Computed values

Crystal  Symmetry  Case  Theory  Remark  Result
gas-phase reaction Mo(CH2CHCH2)Cp(CO)2 + GeH₄ → MoHCp(CO)2 + GeH₃CH₂CHCH₂  -  -  ωB97M-V//ωB97X-D3(BJ)  not checked against measurements  reaction enthalpy at 298 K 156.5 kJ/mol; Gibbs energy of reaction at 100 °C and 1 bar 131.7 kJ/mol; Gibbs energy of reaction at 200 °C and 1 bar 125.2 kJ/mol; Gibbs energy of reaction at 300 °C and 1 bar 118.6 kJ/mol; Gibbs energy of reaction at 400 °C and 1 bar 112.0 kJ/mol
reaction HfHCp(NH)* → HfCp(NH)* + H* on Hf/N-terminated HfN(100)  -  -  optB88-vdW//rev-vdW-DF2  this method puts whole depositions too far uphill  reaction energy (each species adsorbed separately) 0.69 eV
Mo  Im-3m  ordered alloy with Pt on 1 of 16 Mo sites, neutral Mo15Pt cell of symmetry Pm-3m, in tension along [100], other stresses relaxed  PBEsol  not checked against measurements; earlier instabilities weren't tested  ideal tensile strength (first peak of the true stress) 20.9 GPa; engineering tensile strain at the peak stress 11.1 %; change in the ideal tensile strength from the pure host's -30.4 %
a-In-Ga-O (cation ratio In:Ga = 1:5)  -  O atom (bonded to 3 Ga; 3.53 Å from the defect) at interstitial H (charge -1; as H on metal; nearest metals Ga at 1.5 Å, Ga at 2.3 Å, Ga at 2.9 Å, Ga at 3.3 Å and In at 3.4 Å)  HSE06 on r²SCAN geometries  such values missed their lab check; a learned potential made the glass; usually not the lowest form at this charge  quadrupole coupling C_Q of ¹⁷O 5.16 MHz
Pt(111)/Pca2_1-Hf₀.₅Zr₀.₅O₂(111)/Pt(111) junction in short circuit  -  6 cation planes thick, ordered alloy, fcc Pt strained to fit the film, abrupt single-domain model, polarization counted from cubic fluorite, with 1/2 N added for each outermost cation at its top interface, polarized toward the top interface  RPBE on r²SCAN+rVV10 geometries  the same calculation in HSE06 missed its lab check; an electrode reconstructed  electron barrier (interface that the polarization points away from) 2.15 eV; electron barrier (interface that the polarization points toward) 1.88 eV; hole barrier (interface that the polarization points away from) 2.01 eV; hole barrier (interface that the polarization points toward) 2.28 eV
low-density amorphous InGaZnO₄ (4.75 g/cm³)  -  O atom (neighbours Zn at 1.85 Å (which has 3 O), In at 2.06 Å (5 O), In at 2.15 Å (5 O); 3.59 Å from the defect) at an O vacancy holding one H (charge 0; as H on metal; the missing O was bonded to 2 In and 1 Zn; nearest metals In at 1.6 Å, Zn at 2.4 Å, In at 2.4 Å, Ga at 3.0 Å and In at 3.7 Å)  HSE06 on r²SCAN geometries  a learned potential made the glass; it may ionize in a larger cell; this form is never the stable one in HSE06  net s spin on the atom (in its PAW sphere) 0.007 electrons; net p spin on the atom (in its PAW sphere) 0.058 electrons
a-In-Zn-O (cation ratio In:Zn = 1:5)  -  O atom (bonded to 3 In and 1 Zn; 3.13 Å from the defect) at an O vacancy holding one H (charge -1; as H on metal; the missing O was bonded to 2 In and 2 Zn; nearest metals Zn at 1.8 Å, In at 2.3 Å, In at 2.4 Å, Zn at 2.7 Å and Zn at 3.6 Å)  HSE06 on r²SCAN geometries  such values missed their lab check; a learned potential made the glass; it may ionize in a larger cell; metals trap two of the electrons, and in HSE06 such forms are almost never as stable as charge +1; the sign means little, as η is near 1  quadrupole coupling C_Q of ¹⁷O -2.56 MHz
HCHO adsorbed on Ir(111) precovered with 2.9 CH2CHCH2 per nm²  -  1.03 nm² cell  optB88-vdW//rev-vdW-DF2  the same calculation in rev-vdW-DF2 missed its lab check on clean surfaces  adsorption energy (negative if bound) -0.98 eV
HF-induced splitting of SiH(GeH₃)(OH)-GeH₃ (SiGe model cluster) at its Si–Ge bond with H₃O⁺ as co-reactant under aqueous conditions  -  3 additional explicit water molecules, 1 M preassociated etchant, associative pathway  LC-ωPBE-D3(BJ)/SMD//B3LYP-D4  this method missed its lab check; ωB97M-V's barriers for Ge and SiGe are far above those from measured etch rates  Gibbs energy barrier at 25 °C (largest rise from the reactants or any minimum reached first) 110.3 kJ/mol; log10 of the Eyring rate per bond in s⁻¹ (25 °C, 1 mol/L of preassociated etchant) -6.5
amorphous Al2O3 on amorphous In3GaZn2O8  -  O atom (bonded to 1 H at 0.97 Å and 2 In at 2.10 to 2.15 Å; bonded to the added H; 1.1 Å into the amorphous In3GaZn2O8 from the interface) at an O vacancy with added 2 H (charge +4; 2.3 Å into the amorphous In3GaZn2O8 from the interface) in a stack  r²SCAN ΔSCF on HSE06 geometries  atoms' shifts narrowly missed their lab check; one small model of the interface; includes a wider rearrangement of the stack; an unsure alignment; the passivant doesn't stay bonded at the defect; the defect has rebonded away from its first site  core-level O 1s binding-energy shift (relative to the same atom without the defect) 2.83 eV
monoclinic (P21/c) ZrO2  -  clamped to the polar phase's (011) plane at +1% biaxial strain, in its own lowest orientation  r²SCAN+rVV10  not checked against measurements  energy relative to the polar Pca21 film 73.1 meV per formula unit
EtSH adsorbed on bare anatase TiO2(001)  -  molecular adsorption, coverage 0.78 nm⁻²  r²SCAN+rVV10  the real surface's reconstruction is left out; the surface is metastable, as it has a lower form; at best metastable, as a reacted form is lower in r2SCAN+rVV10; a bond of the surface opens  net Bader charge on the adsorbate 0.13 e; vacuum level shift on adsorption -0.28 eV
bare Rh(111)  -  Cl atom (in Cl3W; bonded to W, and to Rh of the surface) of the adsorbed product of the step WCl4* → WCl3* + Cl* (earlier: WCl5 dissociates at its bond to Cl), coverage 1.01 per nm²  r²SCAN+rVV10  the product may have lower forms  bond length Cl-W 2.33 Å; bond length Cl-Rh (to the surface) 2.49 Å; height above the adsorbate-free surface's top heavy atom 2.6 Å
hydroxylated hexagonal La2O3(0001), with 10.0 OH per nm²  -  Hf atom (in C9H24HfN3; bonded to 3 N, and to 2 O of the surface) of the adsorbed product of the step O-H* + Hf(NEtMe)4 → O-Hf(NEtMe)3* + HNEtMe, coverage 0.83 per nm²  r²SCAN ΔSCF on r²SCAN+rVV10 geometries  not checked against measurements; one of several forms of this termination; the surface is metastable, as it has a lower form; the product may have lower forms; less sure for a transition metal in a compound  initial-state part of the Hf 4f7/2 shift (relative to Hf bonded to 4 N in gaseous Hf(NEtMe)4) -0.62 eV
a-In-Zn-O (cation ratio In:Zn = 5:1)  -  Zn atom (neighbours O at 1.89, 1.98 and 2.02 Å; H at 1.69 Å; nearest metal In at 2.88 Å; 1.69 Å from the defect) at interstitial H (charge -1; as H on metal; nearest metals Zn at 1.7 Å, In at 2.0 Å, Zn at 2.5 Å, Zn at 3.2 Å and In at 3.3 Å)  LAK on r²SCAN geometries  such values missed their lab check; a learned potential made the glass; usually not the lowest form at this charge  quadrupole coupling C_Q of ⁶⁷Zn 14.8 MHz; field-gradient asymmetry η 0.82
wurtzite GaN  -  N vacancy neighboring substitutional Zn on the Ga site (VN–ZnGa), energetically preferred configuration in each charge state  r2SCAN  not checked against measurements  lowest principal value of the elastic dipole (positive if it expands the crystal) (charge +2, Fermi level at the valence band top) 9.0 eV; middle principal value of the elastic dipole (positive if it expands the crystal) (charge +2, Fermi level at the valence band top) 14.6 eV; highest principal value of the elastic dipole (positive if it expands the crystal) (charge +2, Fermi level at the valence band top) 16.1 eV
SiH₃Cl* → SiH₃* + Cl* elementary reaction on Si-terminated PtSi ((011) facet, axes b < a < c) with an Pt precoverage of 17.7 per nm²  -  cell cross-section 1.58 nm^2  r²SCAN+rVV10//rev-vdW-DF2  the same calculation in rev-vdW-DF2 missed its lab check on clean surfaces' barriers; the path may rise further; only an estimate, as no saddle converged; further bonds break past the saddle; the top lies below the separated reactants or products  energy of the transition state relative to the gas-phase reactant -0.75 eV
amorphous Ga-Zn oxide (Ga:Zn = 1:5)  -  Zn atom (bonded to 5 O at 1.96 to 2.37 Å), defect-free, quenched sample 3  HSE06 on r²SCAN geometries  such values missed their lab check; a learned potential made the glass  quadrupole coupling C_Q of ⁶⁷Zn -10.9 MHz
Ti₄₅Al₃₀O₂₅ as a non-crystalline solid  -  structure obtained by quenching the liquid  LDA on PBEsol geometries  a learned potential made the glass  density of states at the Fermi level 0.66 states/(eV atom)
the reaction Cu(P(CH3)3)(acac)(g) + 2 [AlH(CH3)2]2(g) → CuAl(s) + Al(acac)(CH3)2(g) + 2 Al(CH3)3(g) + P(CH3)3(g) + 2 H2(g)  -  acac: acetylacetonate  optB88-vdW//rev-vdW-DF2  this method missed its lab check, putting depositions too far uphill  electronic reaction energy -1.29 eV; reaction free energy with each gas at 1 bar (200 °C) -3.31 eV; reaction free energy with each gas at 1 bar (300 °C) -3.70 eV; reaction free energy with each gas at 1 bar (400 °C) -4.08 eV
surface reaction HCOOH(ads) → COOH(ads) + H(ads) on Cp-covered Ru(10-15) (1.8 Cp nm⁻²)  -  cell cross-section 1.69 nm^2  rev-vdW-DF2  this method missed its lab check on clean surfaces' barriers; no saddle, as the path falls straight to the products  energy of the proposed path's top above the adsorbed reactant 0.02 eV; energy of the proposed path's top above the separately adsorbed products 0.86 eV
monoclinic HfO₂  P2₁/c  substitutional N on the O site neighboring substitutional In on the Hf site (NO–InHf), charge +1, spin 1/2, on the O site with 3 Hf at a mean 2.08 Å, about C1 symmetry, nucleus: N with 1 O at 1.39 Å and 2 Hf at 2.14 to 2.25 Å, part of the defect and with the most spin  DD-PBE0 on HSE06 geometries  -  isotropic ¹⁴N hyperfine coupling a 31.6 MHz; axial ¹⁴N hyperfine coupling b (A∥ = a + 2b) 40.2 MHz; quadrupole coupling eQVzz/h of ¹⁴N -7.12 MHz; net spin on the atom (in its Voronoi cell) 0.778 electrons
diamond (C)  -  substitutional W (WC), q = -1, S = 1/2, no scattering by free electrons or holes  PBEsol (partly with r²SCAN force constants) + T-matrix and Boltzmann transport  the same calculation in r2SCAN missed its lab check on dopants that give free carriers; leaves out scattering by the defect's spin or reorientation; rough, as its electronic state depends on the k-points; rough, as its distortion may be an artifact of one k-point; the force constants are rough; sensitive to a small gap between the defect's levels  threshold defect concentration (lowering the lattice thermal conductivity at 300 K by 10%) 8.1e+17 cm⁻³; threshold defect concentration (lowering the lattice thermal conductivity at 300 K by 50%) 1.2e+19 cm⁻³
a-SiO₂ surface at a coverage of 4.1 OH/nm²  -  band of the symmetric Si-O stretch of O bonded to C and Si (mixed with the Si-C stretch of CH2 bonded to C and Si; one mode per cell) at the reacting site after the step O-H* + Si(nPr)(OMe)3 → O-Si(nPr)(OMe)2* + MeOH, supercell cross-section 1.5 nm²  PBEsol  such values missed their lab check in r2SCAN+rVV10; one small patch, and a learned potential made the glass; another conformer than in r2SCAN+rVV10; the product may have lower forms  harmonic wavenumber 778 cm-1